1. bare Ru(0001) surface, reaction [C6H4N3]H* + Hf(NMe2)4 → [C6H4N3]Hf(NMe2)3* + HNMe2 (Hf(NMe2)4 = tetrakis(dimethylamido)hafnium) at a full inhibitor layer of benzotriazole (bound by benzotriazole → C6H5N3*; 1.9 per nm²), A = 1.57 nm², P = 10 Pa: transition-state theory on optB88-vdW//r2SCAN+rVV10 (remark: not checked against measurements; a higher saddle may lie on the way; with estimated vibrations) log10 of the site-normalized net reaction rate in s⁻¹ at 150 °C, with competing channels neglected 4.0, log10 of the site-normalized net reaction rate in s⁻¹ at 250 °C, with competing channels neglected 2.4, log10 of the site-normalized net reaction rate in s⁻¹ at 350 °C, with competing channels neglected 1.0